Calculated properties

r2SCAN gives TaNbC (space group Pnma) a bulk elastic modulus of 257 GPa.